Computed values

At the GW (G0W0@PBE) level, NaLiTaVO₆ in R3 shows a calculated band gap of 3.8 eV.